rhombohedral LaHCl₂ in R3m, 2D form, 3-layer slab; rev-vdW-DF2 (remark: doubtful); ionization energy 7.69 eV
monoclinic GeAsSe in C2/m, 2D form, 3-layer slab; LDA; ionization energy 4.62 eV